DFT results

According to HSE06, In6Se5 (C2/m) has a computed electronic band gap of 0.0 eV.
At the SCAN+rVV10 level, C4H3As3 (Pc, monoclinic) shows a computed Eg^dir of 2.301 eV.
According to rVV10, ReTiS3Se (R3m, rhombohedral) has a magnetic moment per atom of 0.1 μ_B/atom.
At the PBEsol level, Zn2CaO3 (Immm, orthorhombic) (external pressure of 5 GPa) shows a mean atomic volume of 11 Å^3/atom.